DFT results

| formula | space group | theory | result |
|---|---|---|---|
| rubidium gold sulfide Rb3AuS2 | R-3c | r2SCAN+rVV10 | mh* (ab plane) 7.2 mₑ; effective mass of holes in the c direction 9.2 mₑ |
| sodium silver oxide NaAg3O2 | Ibam | r²SCAN | effective mass of holes in the c direction 0.75 mₑ; hole effective mass along [100] 0.84 mₑ; b-axis hole mass mh,b 5.1 mₑ |
| francium platinum selenide Fr2PtSe2 | Immm | r2SCAN+rVV10 | b-axis hole mass mh,b 0.72 mₑ; hole effective mass along [100] 0.90 mₑ; effective mass of holes in the c direction 1.2 mₑ |
| Ba1 O6 Se2 Zn1 | P21/c | r²SCAN | b-axis hole mass mh,b 2.7 mₑ; hole effective mass mh* at 15° from the (001) normal 4.0 mₑ; valence-band hole effective mass at an angle of 15° to a 12 mₑ |
| Ca1 Co1 O1 S1 | P63mc | r²SCAN | mh* (ab plane) 5.0 mₑ; effective mass of holes in the c direction 11 mₑ |
| BiScO3 (bismuth scandium oxide) | R3c | r²SCAN | mh* (ab plane) 3.9 mₑ; effective mass of holes in the c direction 4.0 mₑ |
| Rb3K3MgCl8 | R-3m | r2SCAN+rVV10 | mh* (ab plane) 7.4 mₑ; effective mass of holes in the c direction 4.7 mₑ |
| CH4O2N2 | P212121 | r2SCAN+rVV10 | effective mass of holes in the c direction 3.1 mₑ; hole effective mass along [100] 3.7 mₑ; b-axis hole mass mh,b 12 mₑ |
| Rb4SrBr6 | R-3c | r2SCAN+rVV10 | mh* (ab plane) 10 mₑ; effective mass of holes in the c direction 26 mₑ |
| barium copper beryllium fluoride BaCuBe2F8 | C2/m | r²SCAN | b-axis hole mass mh,b 5.8 mₑ; effective mass of holes in the c direction 44 mₑ |
| C18H14Cl2OTi | P-1 | r2SCAN+rVV10 | valence-band hole effective mass at an angle of 7° to a 6.5 mₑ; mh* (10° from b) 31 mₑ |
| B1 Ba1 Bi1 S4 | C2/m | r²SCAN | b-axis hole mass mh,b 0.56 mₑ; valence-band hole effective mass at an angle of 33° to a 1.1 mₑ; hole effective mass mh* at 33° from the (001) normal 8.2 mₑ |